Simulation summary

- Co₆₅B₃₅ glass: r2SCAN (remark: a learned potential made the glass) isochoric specific heat capacity from harmonic phonons at 100 K 0.213 J/g·K, isochoric specific heat capacity from harmonic phonons at 150 K 0.320 J/g·K, isochoric specific heat capacity from harmonic phonons at 200 K 0.393 J/g·K, isochoric specific heat capacity from harmonic phonons at 250 K 0.443 J/g·K, isochoric specific heat capacity from harmonic phonons at room temperature 0.477 J/g·K, isochoric specific heat capacity from harmonic phonons at 400 K 0.520 J/g·K